crystal, space group, system, theory, result
In1 Te1(010) slab, C2/m, d_slab = 4.5 Å, PBEsol, ionization potential 5.1 eV
Br1 Cl1 Cs2, P4/mmm, -, PBE, alloy formation enthalpy from the Pm-3m parent compounds CsBr and CsCl 6.713 meV/atom